According to r²SCAN, half-Heusler RhHfAs (F-43m) has a crystal density of 10.72 g/cc, a decomposition energy (negative if stable) of -92 meV atom⁻¹ and a cohesive energy of 5.96 eV/atom.
According to r²SCAN+rVV10, trigonal SrGe3Br5 (P-3m1) has a crystal density of 4.03 g/cc, a decomposition energy (negative if stable) of 64 meV atom⁻¹ and a cohesive energy of 3.42 eV/atom.
At the r²SCAN level, CaZrCoSi (P4/nmm) shows a crystal density of 4.11 g/cc, a decomposition energy (negative if stable) of 109 meV atom⁻¹, a cohesive energy of 4.79 eV/atom and a density of states at the Fermi level of 0.39 per eV per atom.
According to r²SCAN+rVV10, AlSiTe3 (P-31m) has a crystal density of 4.99 g/cc, a decomposition energy (negative if stable) of -26 meV atom⁻¹ and a cohesive energy of 3.54 eV/atom.
At the r²SCAN+rVV10 level, cubic tungsten molybdenum chloride (WMoCl6) (Fm-3m) shows a crystal density of 3.62 g/cc, a decomposition energy (negative if stable) of 333 meV atom⁻¹ and a cohesive energy of 3.61 eV/atom.
At the r²SCAN+U level, Cs3FeO5 (I4/mcm) shows a crystal density of 4.46 g/cc and a decomposition energy (negative if stable) of 103 meV atom⁻¹.
At the r²SCAN level, Ta7Fe4Si2C7 (I4/mmm) shows a crystal density of 11.94 g/cc, a decomposition energy (negative if stable) of 38 meV atom⁻¹, a cohesive energy of 7.36 eV/atom and a density of states at the Fermi level of 0.36 per eV per atom.
According to r²SCAN+rVV10, trigonal lithium strontium magnesium nitride (Li2Sr4Mg6N7) (P3m1) has a crystal density of 3.52 g/cc and a density of states at the Fermi level of 0.075 per eV per atom.
At the r²SCAN level, orthorhombic GeV5O12 (Cmmm) shows a crystal density of 4.94 g/cc, a decomposition energy (negative if stable) of 28 meV atom⁻¹ and a cohesive energy of 5.88 eV/atom.
At the PBE level, cubic Hf-Au-In compound HfAuIn (F-43m) shows a crystal density of 11.97 g/cc, a decomposition energy (negative if stable) of -20 meV atom⁻¹ and a cohesive energy of 4.32 eV/atom.
According to r²SCAN, triclinic CaSr3B8O16 (P-1) has a crystal density of 3.44 g/cc, a decomposition energy (negative if stable) of 18 meV atom⁻¹ and a cohesive energy of 6.57 eV/atom.
According to r²SCAN+rVV10, RbZnAs (P63/mmc) has a crystal density of 4.50 g/cc, a decomposition energy (negative if stable) of -84 meV atom⁻¹ and a cohesive energy of 2.43 eV/atom.
According to r²SCAN+U, tetragonal niobium molybdenum oxide (NbMoO4) (I41md) has a crystal density of 5.82 g/cc.
According to PBE, Li5AlSe4 (P21/m) has a crystal density of 3.19 g/cc, a decomposition energy (negative if stable) of 9 meV atom⁻¹ and a cohesive energy of 3.39 eV/atom.
According to r²SCAN+rVV10, Na2TiCl6 (R-3) has a crystal density of 2.39 g/cc, a decomposition energy (negative if stable) of 14 meV atom⁻¹ and a cohesive energy of 3.66 eV/atom.
According to r²SCAN+rVV10, tetragonal lithium tetrafluoroaurate (I4/mcm) has a crystal density of 5.36 g/cc, a decomposition energy (negative if stable) of 89 meV atom⁻¹ and a cohesive energy of 3.34 eV/atom.